Computed values

According to ωB97M-V/SMD//B3LYP-D4, the intermediate in the aqueous oxidation of the Si-C bond of Si(OH)3-CH3 (a cluster model of a low-k organosilicate) by peracetic acid (3 further explicit waters, etchant at 1 mol/L, multistep oxidation; at this point: adduct) has a Wiberg bond index (WBI) for the Si-C bond to the departing group of 0.77, a charge of the central Si in Knizia's intrinsic atomic orbital scheme of 1.77 e and an IAO charge on the leaving C of -0.92 e.
At the ωB97M-V/SMD//B3LYP-D4 level, the first intermediate in the aqueous cleavage of the Si-C bond of Si(OH)3-C≡CH (a cluster model of a low-k film, as made or after a plasma) by F⁻ (3 further explicit waters, etchant at 1 mol/L, associative path; at this point: adduct) shows a Wiberg bond index (WBI) for the Si-C bond to the departing group of 0.64, a charge of the central Si in Knizia's intrinsic atomic orbital scheme of 1.81 e, an IAO charge on the leaving C of -0.42 e and a Si-F WBO (newly formed bond) of 0.46.
According to ωB97M-V/SMD//B3LYP-D4, the intermediate in the aqueous cleavage of the Si-C bond of SiF3-CH(SiH3)2 (a cluster model of SiC or SiCO) by HF (3 further explicit waters, etchant at 1 mol/L, associative path; at this point: adduct) has a Wiberg bond index (WBI) for the Si-C bond to the departing group of 0.74, a charge of the central Si in Knizia's intrinsic atomic orbital scheme of 1.96 e and an IAO charge on the leaving C of -1.31 e.
At the ωB97M-V/SMD//B3LYP-D4 level, the second transition state in the aqueous cleavage of the Si-C bond of Si(OH)3-CH2SiH3 (a cluster model of SiC or SiCO) by F⁻ (4 further explicit waters, etchant at 1 mol/L, associative path; at this point: Si-C breaks and H transfer) shows a Wiberg bond index (WBI) for the Si-C bond to the departing group of 0.15, a charge of the central Si in Knizia's intrinsic atomic orbital scheme of 1.95 e and an IAO charge on the leaving C of -1.22 e.
According to ωB97M-V/SMD//B3LYP-D4, the intermediate in the aqueous cleavage of the Si-C bond of SiF3-CH3 (a cluster model of a low-k organosilicate) by acid hydrolysis with H3O⁺ (2 further explicit waters, etchant at 1 mol/L, associative path; at this point: adduct) has a Wiberg bond index (WBI) for the Si-C bond to the departing group of 0.83, a charge of the central Si in Knizia's intrinsic atomic orbital scheme of 1.96 e, an IAO charge on the leaving C of -0.94 e and a Si-O WBO (newly formed bond) of 0.28.
According to ωB97M-V/SMD//B3LYP-D4, the intermediate in the aqueous cleavage of the Si-C bond of SiF3-CH(SiH3)2 (a cluster model of SiC or SiCO) by acid hydrolysis with H3O⁺ (3 further explicit waters, etchant at 1 mol/L, associative path; at this point: adduct) has a Wiberg bond index (WBI) for the Si-C bond to the departing group of 0.74, a charge of the central Si in Knizia's intrinsic atomic orbital scheme of 1.92 e, an IAO charge on the leaving C of -1.31 e and a Si-O WBO (newly formed bond) of 0.64.
According to ωB97M-V/SMD//B3LYP-D4, the intermediate in the aqueous oxidation of the Si-C bond of Si(OH)3-CH3 (a cluster model of a low-k organosilicate) by H2O2 with F⁻ (3 further explicit waters, etchant at 1 mol/L, its parts already together, multistep oxidation; at this point: adduct) has a Wiberg bond index (WBI) for the Si-C bond to the departing group of 0.77, a charge of the central Si in Knizia's intrinsic atomic orbital scheme of 1.76 e and an IAO charge on the leaving C of -0.93 e.
At the ωB97M-V/SMD//B3LYP-D4 level, the second transition state in the aqueous cleavage of the Si-C bond of Si(OSiH3)3-CH3 (a cluster model of a low-k organosilicate) by two HF (3 further explicit waters, etchant at 1 mol/L, its parts already together, associative path; at this point: Si-C breaks and 2 H transfers) shows a Wiberg bond index (WBI) for the Si-C bond to the departing group of 0.44, a charge of the central Si in Knizia's intrinsic atomic orbital scheme of 1.86 e and an IAO charge on the leaving C of -0.86 e.
According to ωB97M-V/SMD//B3LYP-D4, the second transition state in the aqueous cleavage of the Si-C bond of SiF3-CH3 (a cluster model of a low-k organosilicate) by OH⁻ (1 further explicit water, etchant at 1 mol/L, associative path; at this point: Si-O forms, Si-C breaks and H transfer) has a Wiberg bond index (WBI) for the Si-C bond to the departing group of 0.35, a charge of the central Si in Knizia's intrinsic atomic orbital scheme of 1.94 e, an IAO charge on the leaving C of -0.92 e and a WBI(Si–O, forming) of 0.39.
According to ωB97M-V/SMD//B3LYP-D4, the first transition state in the aqueous cleavage of the Si-C bond of Si(OH)3-CH2SiH3 (a cluster model of SiC or SiCO) by HF with H3O⁺ (3 further explicit waters, etchant at 1 mol/L, its parts already together, dissociative path; at this point: H transfer) has a Wiberg bond index (WBI) for the Si-C bond to the departing group of 0.54, a charge of the central Si in Knizia's intrinsic atomic orbital scheme of 1.91 e and an IAO charge on the leaving C of -1.13 e.
At the ωB97M-V/SMD//B3LYP-D4 level, the second transition state in the aqueous cleavage of the Si-C bond of Si(OH)3-C(SiH3)3 (a cluster model of SiC or SiCO) by OH⁻ (3 further explicit waters, etchant at 1 mol/L, associative path; at this point: Si-C breaks and H transfer) shows a Wiberg bond index (WBI) for the Si-C bond to the departing group of 0.29, a charge of the central Si in Knizia's intrinsic atomic orbital scheme of 1.84 e and an IAO charge on the leaving C of -1.49 e.
At the ωB97M-V/SMD//B3LYP-D4 level, the second intermediate in the aqueous cleavage of the Si-C bond of Si(NH2)3-CH2SiH3 (a cluster model of SiCN) by water (3 further explicit waters, in pure water, associative path; at this point: adduct) shows a Wiberg bond index (WBI) for the Si-C bond to the departing group of 0.68, a charge of the central Si in Knizia's intrinsic atomic orbital scheme of 1.66 e and an IAO charge on the leaving C of -1.09 e.
According to ωB97M-V/SMD//B3LYP-D4, the second transition state in the aqueous cleavage of the Si-C bond of Si(CH2SiH3)(OH)2-CH2SiH3 (a cluster model of SiC or SiCO) by F⁻ (3 further explicit waters, etchant at 1 mol/L, associative path; at this point: Si-C breaks and H transfer) has a Wiberg bond index (WBI) for the Si-C bond to the departing group of 0.15, a charge of the central Si in Knizia's intrinsic atomic orbital scheme of 1.84 e and an IAO charge on the leaving C of -1.22 e.
According to ωB97M-V/SMD//B3LYP-D4, the intermediate in the aqueous cleavage of the Si-C bond of Si(OSiH3)3-CH3 (a cluster model of a low-k organosilicate) by OH⁻ with N(CH3)4⁺ (3 further explicit waters, etchant at 1 mol/L, its parts already together, associative path; at this point: adduct) has a Wiberg bond index (WBI) for the Si-C bond to the departing group of 0.76, a charge of the central Si in Knizia's intrinsic atomic orbital scheme of 1.74 e and an IAO charge on the leaving C of -0.91 e.
At the ωB97M-V/SMD//B3LYP-D4 level, the first transition state in the aqueous cleavage of the Si-C bond of SiF3-CH3 (a cluster model of a low-k organosilicate) by F⁻ with NH4⁺ (3 further explicit waters, etchant at 1 mol/L, its parts already together, associative path; at this point: Si-F forms) shows a Wiberg bond index (WBI) for the Si-C bond to the departing group of 0.85, a charge of the central Si in Knizia's intrinsic atomic orbital scheme of 2.00 e, an IAO charge on the leaving C of -0.96 e and a WBI(Si–F, forming) of 0.06.
At the ωB97M-V/SMD//B3LYP-D4 level, the second transition state in the aqueous cleavage of the Si-C bond of Si(OH)3-CH3 (a cluster model of a low-k organosilicate) by two HF (3 further explicit waters, etchant at 1 mol/L, its parts already together, associative path; at this point: Si-C breaks and 2 H transfers) shows a Wiberg bond index (WBI) for the Si-C bond to the departing group of 0.42, a charge of the central Si in Knizia's intrinsic atomic orbital scheme of 1.89 e and an IAO charge on the leaving C of -0.88 e.